Calculated properties

| formula | case | functional | remark | result |
|---|---|---|---|---|
| SiO2(101) (α-cristobalite, 4.9 single silanols/nm²) | band of the torsion of OH bonded to Si (one mode per cell) at the reacting site before the step O-HfCl(OH)2* + H2O → O-Hf(OH)3* + HCl (earlier: HfCl4 binds at O-H and loses Cl as HCl, then H2O replaces the grafted group's Cl with OH, releasing HCl (twice)), 1.6 nm² cell | rev-vdW-DF2 | not checked against measurements | surface-normal component of the infrared intensity per cell 16 km/mol |
| β-Si3N4(0001) with 6.0 NH2/nm² and 6.0 NH/nm² | band of the symmetric N-H stretch of NH2 bonded to Si (one mode per cell) at the reacting site after the step N-HfCl(NH2)2* + NH3 → N-Hf(NH2)3* + HCl (earlier: HfCl4 binds at N-H and loses Cl as HCl, then NH3 replaces the grafted group's Cl with NH2, releasing HCl (twice)), 1.5 nm² cell | DFT (PBEsol) | not checked against measurements; the product may have lower forms; rough, from few k-points | absolute IR intensity A per cell (E ∥ surface, both directions summed) 56 km/mol |